r2SCAN+rVV10 shifted to the HSE06 gap run on C22H28Cl6O9 (No. 160) finished: refractive index at 589 nm (E ⊥ c) = 1.67, n (E ∥ c, λ = 589 nm) = 1.63
r2SCAN+U shifted to the HSE06 gap run on SnV2WO8 (No. 65) finished: refractive index along the a axis at 589 nm = 3.06, refractive index along the b axis at 589 nm = 2.41, n (E ∥ c, λ = 589 nm) = 2.75
r2SCAN shifted to the HSE06 gap run on LiScW2O8 (No. 15) finished: refractive index along the b axis at 589 nm = 2.13, RI at 589 nm (28° from the c axis) = 2.21, refractive index for 589 nm light polarised at an angle of 28° to the a-axis = 2.26
r2SCAN+U shifted to the HSE06 gap run on Ag3FeV2O8 (No. 15) finished: refractive index n for 589 nm light polarised nearly normal to the b–c plane = 2.39, n(589 nm, E nearly ⊥ ac) = 2.41, RI at 589 nm (4° from the c axis) = 2.48
r2SCAN shifted to the HSE06 gap run on HgBeSe2 (No. 115) finished: refractive index at 589 nm (E ⊥ c) = 3.00, n (E ∥ c, λ = 589 nm) = 3.19
r2SCAN+U shifted to the HSE06 gap run on Ca2CoZrO6 (P21/c) finished: refractive index for 589 nm light polarised at an angle of 16° to the a-axis = 2.55, RI at 589 nm (51° from the c axis) = 2.56, n(589 nm) at 4° from the b axis = 2.58
r2SCAN+U shifted to the HSE06 gap run on SrFeF5 (No. 71) finished: refractive index along the a axis at 589 nm = 1.47, refractive index along the b axis at 589 nm = 1.45, n (E ∥ c, λ = 589 nm) = 1.49
r2SCAN shifted to the HSE06 gap run on BaZr(BO3)2 (R-3c) finished: refractive index at 589 nm (E ⊥ c) = 1.82, n (E ∥ c, λ = 589 nm) = 1.74
r2SCAN+rVV10 shifted to the HSE06 gap run on Ca2(CN2)I2 (No. 12) finished: RI at 589 nm (20° from the c axis) = 1.86, refractive index along the b axis at 589 nm = 1.88, refractive index for 589 nm light polarised at an angle of 14° to the a-axis = 2.11
r2SCAN+U shifted to the HSE06 gap run on orthorhombic CrVO4 (Cmcm) finished: refractive index along the a axis at 589 nm = 2.22, refractive index along the b axis at 589 nm = 2.33, n (E ∥ c, λ = 589 nm) = 2.29
r2SCAN shifted to the HSE06 gap run on AuAsO4 (No. 15) finished: refractive index along the b axis at 589 nm = 1.86, RI at 589 nm (48° from the c axis) = 2.04, refractive index for 589 nm light polarised at an angle of 42° to the a-axis = 2.14
r2SCAN+rVV10 shifted to the HSE06 gap run on RbPb3Br7 (No. 12) finished: n (E ∥ c, λ = 589 nm) = 2.25, n(589 nm) for E ⊥ bc = 2.28, refractive index along the b axis at 589 nm = 2.42
r2SCAN+U+rVV10 shifted to the HSE06 gap run on CH10Cl3MnNO2 (P21/c) finished: refractive index for 589 nm light polarised at an angle of 5° to the a-axis = 1.62, refractive index at 589 nm approximately along c* = 1.65, refractive index along the b axis at 589 nm = 1.68
r2SCAN+U shifted to the HSE06 gap run on Mn2Ti2O7 (C2/m) finished: refractive index along the b axis at 589 nm = 2.20, RI at 589 nm (18° from the c axis) = 2.20, refractive index for 589 nm light polarised at an angle of 12° to the a-axis = 4.46
r2SCAN shifted to the HSE06 gap run on CdV2O6 (No. 12) finished: refractive index along the b axis at 589 nm = 2.13, RI at 589 nm (9° from the c axis) = 2.13, refractive index n for 589 nm light polarised nearly normal to the b–c plane = 2.26
r2SCAN shifted to the HSE06 gap run on AgScSnSeS2 (No. 63) finished: refractive index along the a axis at 589 nm = 4.49, refractive index along the b axis at 589 nm = 5.11, n (E ∥ c, λ = 589 nm) = 3.75
r2SCAN+rVV10 shifted to the HSE06 gap run on SrCuPuSe3 (No. 63) finished: refractive index along the a axis at 589 nm = 2.42, refractive index along the b axis at 589 nm = 2.69, n (E ∥ c, λ = 589 nm) = 2.95
r2SCAN shifted to the HSE06 gap run on Ac6UO12 (No. 148) finished: refractive index at 589 nm (E ⊥ c) = 2.00, n (E ∥ c, λ = 589 nm) = 1.96
r2SCAN+rVV10 shifted to the HSE06 gap run on Hg3(BO3)2 (R-3c) finished: refractive index at 589 nm (E ⊥ c) = 2.13, n (E ∥ c, λ = 589 nm) = 1.84
r2SCAN+rVV10 shifted to the HSE06 gap run on Sc2OBr2 (No. 12) finished: n (E ∥ c, λ = 589 nm) = 2.08, n(589 nm) for E ⊥ bc = 2.33, refractive index along the b axis at 589 nm = 3.28
r2SCAN shifted to the HSE06 gap run on Ag2W2O7 (No. 12) finished: refractive index along the a axis at 589 nm = 2.05, refractive index along the b axis at 589 nm = 2.21, index of refraction at 589 nm for light polarized perpendicular to the ab-plane = 2.27
r2SCAN shifted to the HSE06 gap run on PrNdS2F2 (P4mm) finished: refractive index at 589 nm (E ⊥ c) = 2.49, n (E ∥ c, λ = 589 nm) = 2.27
r2SCAN+U shifted to the HSE06 gap run on LiZn2Mn3O8 (No. 12) finished: refractive index for 589 nm light polarised at an angle of 26° to the a-axis = 2.29, refractive index along the b axis at 589 nm = 2.45, RI at 589 nm (59° from the c axis) = 2.47
r2SCAN+rVV10 shifted to the HSE06 gap run on Cs2Ag2PuSe4 (C2/m) finished: refractive index along the b axis at 589 nm = 2.38, refractive index for 589 nm light polarised at an angle of 11° to the a-axis = 2.43, RI at 589 nm (30° from the c axis) = 2.57